amorphous 42.6HfO2–39.1TiO2–18.3Al2O3 (mol%) / r2SCAN (remark: a learned potential made the glass) / DC dielectric constant 19.2
amorphous 51.5In2O3–36.4SnO2–12.1ZrO2 (mol%) / r2SCAN (remark: a learned potential made the glass) / DC dielectric constant 16.1